Task: estimate the HSEsol result for a (100) slab of Sr₂Fe₂OSe₂F₂ in No. 139 (4.0 Å thick film).
Answer: net moment 0.89 μB per atom

Q: What does rev-vdW-DF2 give for a (111) slab of Mn₃Ir in No. 221 (6.2 Å thick film) (remark: doubtful: the cells may be in different spin or electronic states, so their differences needn't come from the stated change)?
A: The net moment is 0.50 μB per atom.